HgLi2SiSTe3 (Cm) / TASK / calculated smallest valence-to-conduction band gap at the same k-point: 1.581 eV